Calculated properties

| formula | symmetry | method | ΔHf [eV atom⁻¹] |
|---|---|---|---|
| cubic Li9Ag3Sb4 | #215 | DFT (r2SCAN) | -0.56 |